Computed values

crystal	system	functional	calculated band-gap energy [eV]
monoclinic benzene (C6H6)	at p = 2 GPa	DSH	6.57